Computed values

[r²SCAN] initially bare cubic TaN(100), then modified (N replaced by 3 F: 5.2 per nm²), recoil ejection of F from the surface, kick along the outward normal to the F atom, which has 2 F-Ta bonds to the surface and is outermost, 0.77 nm² cell at 0 K: mean length of its F-Ta bonds to the surface (before the kick) = 2.16 Å, Bader charge of the kicked F (before the kick) = -0.74 e, mean Bader charge of the Ta bonded to it (before the kick) = 1.33 e